Q: What does GFN1-xTB (tight binding) give for Si₂GeSn (space group P3m1) ((0001) in-plane biaxial strain of -3%)?
A: The E_strain is 19.26 meV per atom and the ⟨σ∥⟩ (tension positive) is -4.120 GPa.